Calculated properties

Task: estimate the LDA result for wz-GaN with a cation-site Nd concentration of 4.17% (0 GPa, one Ga46Nd2N48 quasirandom supercell, spatially uniform +P to −P switching through P6_3/mmc) (remark: not checked against measurements).
Answer: polarisation switching barrier 456.8 meV per formula unit, E_reversed − E_initial (dopants fixed in place) 0.0 meV per formula unit and Ps along c (ΔP/2) 133.3 μC cm⁻²

Q: What does HSE06 on r²SCAN+rVV10 geometries give for wz-Al0.67Sc0.33N with a cation-site Y concentration of 8.33% ((0001) thin film, in-plane biaxial strain -3%, one Al28Sc16Y4N48 quasirandom supercell, homogeneous ferroelectric switching along the path through the planar h-BN-like configuration) (remark: not checked against measurements)?
A: The polarisation switching barrier is 407.6 meV per formula unit.

Q: What does GGA-PBEsol give for La,Si-codoped polar orthorhombic (Pca2_1) ZrO2 with La on 6.25% and Si on 3.12% of the cation sites and compensating vacancies on 1.56% of the O sites (unstressed, one Zr29La2SiO63 SQS, uniform polarization inversion, polar → tetragonal → reversed polar) (remark: not checked against measurements; probably an upper bound)?
A: The polarisation switching barrier is 29.7 meV per formula unit.

Task: estimate the LDA result for ferroelectric ZrO2 (space group Pca2_1) with yttrium on 12.5% of the cation sites filling contiguous a-normal cation layers in succession and compensated by vacancies on 3.12% of the oxygen sites (Zr28Y4O62 cell at zero stress, coherent polarization reversal along the Pbcm pathway, O ions moving across the cation planes) (remark: not checked against measurements; the polar phase is strongly distorted; includes an atom's hop to another site).
Answer: polarisation switching barrier 150.7 meV per formula unit, E_reversed − E_initial (dopants fixed in place) 15.0 meV per formula unit and Ps along c (ΔP/2) 70.4 μC cm⁻²

Task: estimate the r²SCAN+rVV10 result for wurtzite GaN with Mg on 8.33% of the cation sites and Si on 8.33% of the cation sites (stress-free, one quasi-random Ga40Mg4Si4N48 cell, uniform polarization reversal through the layered hexagonal structure) (remark: not checked against measurements).
Answer: polarisation switching barrier 440.6 meV per formula unit, E_reversed − E_initial (dopants fixed in place) 2.2 meV per formula unit and Ps along c (ΔP/2) 134.9 μC cm⁻²

Task: estimate the r²SCAN result for wurtzite GaN with La on 16.7% of the cation sites ((0001) film at +1% biaxial strain, one quasi-random Ga40La8N48 cell, lowest unconstrained path found for polarization reversal in 48 formula units) (remark: not checked against measurements).
Answer: polarisation switching barrier 58.1 meV per formula unit

Q: What does HSE06 on r²SCAN+rVV10 geometries give for (Mg, Ta)-codoped w-AlN with Mg on 25% and Ta on 12.5% of cation sites ((0001) thin film, in-plane biaxial strain -1%, one Al30Mg12Ta6N48 quasirandom supercell, homogeneous ferroelectric switching along the path through the planar h-BN-like configuration) (remark: not checked against measurements)?
A: The polarisation switching barrier is 298.3 meV per formula unit.

Task: estimate the HSE06 on r²SCAN+rVV10 geometries result for polar orthorhombic (Pca2_1) ZrO2, Mo on 6.25% of cation sites, compensating cation vacancies on 3.12% of cation sites (zero external stress, one special quasi-random Zr29Mo2O64 cell, domain-wall-free switching with interchange of the spacer and polar layers) (remark: not checked against measurements; the saddle didn't fully converge; the band's highest image may be no saddle; may be too low, as this method's own top may lie elsewhere; another path to the same state is lower).
Answer: polarisation switching barrier 24.8 meV per formula unit

Task: estimate the r²SCAN result for wz-Al0.67Sc0.33N with a cation-site B concentration of 4.17% (0 GPa, one Al30Sc16B2N48 quasirandom supercell, spatially uniform +P to −P switching through P6_3/mmc) (remark: not checked against measurements).
Answer: polarisation switching barrier 121.7 meV per formula unit and E_reversed − E_initial (dopants fixed in place) 1.4 meV per formula unit

Task: estimate the GGA-PBEsol result for polar orthorhombic ZrO2 with Si substituting for 6.25% of the cations ((111) film, +1% biaxial strain, Zr30Si2O64 SQS cell, homogeneous polarization switching via the tetragonal phase) (remark: not checked against measurements; the polar phase is strongly distorted).
Answer: polarisation switching barrier 30.5 meV per formula unit, E_reversed − E_initial (dopants fixed in place) 15.8 meV per formula unit and Ps along c (ΔP/2) 42.2 μC cm⁻²

Task: estimate the LDA result for Sc-substituted wurtzite AlN (50% of all cation sites) with neighboring c-plane cation layers filled one by one (no applied stress, Al24Sc24N48 supercell, polarity inversion in 48 f.u. via the lowest-energy unconstrained route found) (remark: not checked against measurements; the path passes a structure below both polar states; its saddle is one of uniform reversal).
Answer: polarisation switching barrier 15.6 meV per formula unit

Task: estimate the HSE06 on r²SCAN+rVV10 geometries result for (Mg, Ta)-codoped w-GaN with Mg on 33.3% and Ta on 16.7% of cation sites (0 GPa, one Ga24Mg16Ta8N48 quasirandom supercell, spatially uniform +P to −P switching through P6_3/mmc) (remark: not checked against measurements).
Answer: polarisation switching barrier 120.1 meV per formula unit

Task: estimate the r²SCAN result for HfO2 in the polar orthorhombic (Pca2₁) phase with anion-site N (6.25%) and compensating vacancies on 3.12% of the O sites (Hf32O58N4 cell at zero stress, coherent polarization reversal along the Pbcm pathway, O ions moving across the cation planes) (remark: not checked against measurements).
Answer: polarisation switching barrier 204.3 meV per formula unit, E_reversed − E_initial (dopants fixed in place) 18.5 meV per formula unit and Ps along c (ΔP/2) 76.9 μC cm⁻²

Task: estimate the r²SCAN+rVV10 result for Y-substituted polar orthorhombic HfO2 with Y on 6.25% of cation sites, having compensating vacancies on 1.56% and uncompensated vacancies on 1.56% of its O sites (unstressed, one Hf30Y2O62 SQS, uniform polarization inversion, polar → tetragonal → reversed polar) (remark: not checked against measurements).
Answer: polarisation switching barrier 72.7 meV per formula unit, E_reversed − E_initial (dopants fixed in place) 26.7 meV per formula unit and Ps along c (ΔP/2) 49.4 μC cm⁻²

Q: What does r²SCAN+rVV10 give for wurtzite ZnO with Li on 8.33% of the cation sites and Ga on 8.33% of the cation sites (stress-free, one quasi-random Zn40Li4Ga4O48 cell, lowest unconstrained path found for polarization reversal in 48 formula units) (remark: not checked against measurements)?
A: The polarisation switching barrier is 53.1 meV per formula unit.

Task: estimate the r²SCAN+rVV10 result for In/Ta co-substituted Pca2₁ HfO2 (In on 3.12% of cation sites, Ta on 3.12% of cation sites) (stress-free, single Hf30InTaO64 special quasirandom structure, collective polarization reversal through the Pbcm intermediate with oxygen crossing the cation planes) (remark: not checked against measurements).
Answer: polarisation switching barrier 165.8 meV per formula unit, E_reversed − E_initial (dopants fixed in place) -0.1 meV per formula unit and Ps along c (ΔP/2) 68.2 μC cm⁻²